monoanion [SnCl(OH)₄(H₂O)]⁻ in water solution, octahedral, singlet / ωB97M-V/SMD//B3LYP-D4 with 12 explicit outer waters / total IAO charge of the explicit outer hydration shell: -0.38 e
aqueous [In(HPO4)(H2O)5]⁺, octahedral, singlet, ligand bound by 1 phosphoryl O, protonated at phosphoryl O; ligand, in any protonation state: phosphate / ωB97M-V/SMD//B3LYP-D4 with 12 explicit outer waters / total IAO charge of the explicit outer hydration shell: 0.44 e